| Compound | Space group | Theory | ion-clamped dielectric constant | Refractive index | Δn | Reflectance in the transparent region below the gap | High-frequency polarizability α$_{∞}$ [Å³ per formula unit] | Highest polar LO phonon frequency [cm-1] |
|---|---|---|---|---|---|---|---|---|
| Ba2HfOS3 | Immm | DFT-r2SCAN | 5.39 | 2.32 | 0.158 | 0.158 | 24.1 | 524 |